Calculated properties

* Ru2NiAg (Cmmm, no. 65), Cu_Ag center, 1-in-9 replacement: r²SCAN lattice constant a 5.131 Å, lattice constant b 8.038 Å, lattice constant c 2.626 Å, mean distance from the doped site to its 12 nearest neighbours 2.622 Å, change in volume per atom -1.004 %
* L12 FePd3 (Pm-3m), Pb substituting for Fe, 1 in 8: GGA-PBEsol lattice constant a 3.854 Å, mean distance from the doped site to its 12 nearest neighbours 2.804 Å, change in volume per atom 2.209 %
* Fr2AsOF5 (I4mm, no. 107): HSE06 lattice constant a 6.449 Å, lattice constant c 9.791 Å, density 5.154 g/cm³, mean distance to the nearest neighbour 2.100 Å, shortest distance between two atoms 1.655 Å
* MgSn2ZnO4 (Pm, no. 6), N_O center (site 1 of 4), 1-in-16 replacement: r²SCAN+D3(BJ) lattice constant a 4.054 Å, lattice constant b 4.032 Å, lattice constant c 6.981 Å, mean distance from the doped site to its 4 nearest neighbours 2.128 Å, change in volume per atom 0.179 %
* HfPdZn4 (P6/mmm): r²SCAN lattice constant a 4.277 Å, lattice constant c 5.741 Å
* La5AgSe8 (I-4, no. 82), Sb_Se center (site 1 of 2), 1-in-16 replacement: r²SCAN lattice constant a 9.060 Å, lattice constant c 9.238 Å, mean distance from the doped site to its 9 nearest neighbours 3.321 Å, change in volume per atom 1.421 %
* YSc2ZrSb2 (I4mm, no. 107): r²SCAN lattice constant a 4.225 Å, lattice constant c 16.15 Å, density 5.913 g/cm³, mean distance to the nearest neighbour 3.013 Å, shortest distance between two atoms 2.983 Å
* HfSiO4 (I41/amd, no. 141), Ru_Si center, 1-in-8 replacement: HSE06 lattice constant a 6.604 Å, lattice constant c 6.051 Å, mean distance from the doped site to its 4 nearest neighbours 1.839 Å, change in volume per atom 1.938 %
* TiMo2NbSe8 (Pmm2, no. 25), Te_Se center (next to 1 Mo and 2 Ti), 1-in-16 replacement: r²SCAN+rVV10 lattice constant a 3.390 Å, lattice constant b 13.04 Å, lattice constant c 5.905 Å, mean distance from the doped site to its 3 nearest neighbours 2.742 Å, change in volume per atom 1.821 %
* Au8Ag3Ga2 (Cmmm, no. 65): r²SCAN lattice constant a 7.831 Å, lattice constant b 15.59 Å, lattice constant c 4.004 Å
* MgCd5Zn6S9Se3 (Cm), close pair: HSE06 lattice constant a 6.952 Å, lattice constant b 12.04 Å, lattice constant c 26.70 Å, shortest distance between the two Mg atoms 4.014 Å
* Pd3Cu3In2 (Pmmm, no. 47), Pb_In center, 1-in-8 replacement: r²SCAN lattice constant a 3.965 Å, lattice constant b 3.969 Å, lattice constant c 7.653 Å, mean distance from the doped site to its 12 nearest neighbours 2.812 Å, change in volume per atom 0.888 %